Computed values

According to VASP (PBEsol), Re Σ7(21-30) grain boundary with two B atoms has a boundary energy of -0.065 J/m², a work of separation of 6.51 J/m² and an embrittling potency of -1.10 eV per solute. At the r2SCAN meta-GGA level, LaBi2 (space group Cmcm) (no spin) shows a volume of 32 Å³/atom.